First-principles data

r2SCAN+rVV10 predicts that the etch step *In + *AsH2 + HF(g) → *In-F + AsH3(g) (HF turning AsH2 into AsH3; once the site has reacted with 2 HF) on uncovered InAs (110) crystal face (1.57 nm² supercell) has a length of the new In-F bond in the product of 1.98 Å.